an extra W atom in amorphous Si4O5N2, charge +1, Fermi level at mid-gap, mean over cells' lowest sites
functional: r2SCAN+rVV10 on r2SCAN geometries
remark: not checked against measurements; a learned potential made the glass
heat of solution relative to bulk W: 4.54 eV
solution energy relative to a free W atom: -3.81 eV

IrO2 [P42/mnm], Pd on O's site
functional: RPBE on r2SCAN geometries
remark: not checked against measurements
heat of solution of palladium (references: bulk Pd, O2): 5.51 eV

AuAl2 [Fm-3m], P trapped at a vacancy of Al, P next to 4 Au and 6 Al, including the vacancy's formation, P taken from P2 gas, removed Al referred to the pure element
functional: DFT-r2SCAN
remark: not checked against measurements
heat of solution without zero-point correction: 0.36 eV
heat of solution with zero-point correction: 0.38 eV

niobium silicide NbSi2 [P6222], Ge replacing Si
functional: DFT-r2SCAN
remark: not checked against measurements
Ge impurity formation energy, referenced to bulk Ge and bulk Si: 0.42 eV